baddeleyite (zirconium(IV) oxide), hydrogen-scandium pair (H_i–Sc_Zr), charge -1, spin 1/2, about C1 symmetry, nucleus: Zr with 7 O at 2.04 to 2.29 Å, 3.39 Å from the atom with the most spin
functional: r2SCAN on HSE06 geometries
remark: not checked against measurements; this charge is never the stable one
C_Q(⁹¹Zr): -20.8 MHz

ordered Hf0.5Zr0.5O2 in Pc, silicon-gallium pair (SiHf–GaHf), polar orthorhombic phase, Hf and Zr in alternate (001) planes, charge 0, spin 1/2, about C1 symmetry, nucleus: Zr with 7 O at 2.01 to 2.39 Å, 2.39 Å from the atom with the most spin
functional: r2SCAN on HSE06 geometries
remark: a lower, rearranged state exists
C_Q(⁹¹Zr): -54.6 MHz
net unpaired spin inside the atomic Voronoi polyhedron: -0.004 electrons